DFT results

Formula  Symmetry  Case  Functional  Remark  Result
Y2NiIn  P4/mmm  (110) surface, 9.6 Å film  hybrid DFT (HSE06)  -  calculated band gap E$_{g}$ 0.0 eV
CaO$_{5}$Sn$_{2}$  Cmcm  neutral vacancy on the O sublattice (VO) (4-fold site), 48-site supercell  hybrid DFT (HSE06)  -  calculated maximum gap around the Fermi energy 1.645 eV; calculated gap between the highest occupied and lowest unoccupied levels 1.331 eV
MoO$_{6}$TaV$_{2}$  P1  F dopant on an O site ($\mathrm{F_{O}}$) (site 2 of 2), 1 in every 18 substituted  hybrid DFT (HSE06)  doubtful: it includes the strain energy of another functional's geometry  ΔE$_{sub}$ 1.5 eV
Ga$_{2}$O$_{4}$Pb  Fd$\bar{3}$m  -  DFT (r2SCAN)  -  reciprocal of the direction-averaged inverse hole effective mass 1.555 m_0